First-principles data

B82 InNi2
functional: DFT-PBEsol
density of states N(E) averaged over approximately EF ± 0.2 eV: 0.668 states/eV per atom